Simulation summary

formula, symmetry, theory, ΔH_mix relative to AlAs (F-43m) and AlP (F-43m) [meV/atom]
Al2AsP, P-4m2, GFN1-xTB (tight binding), -28.21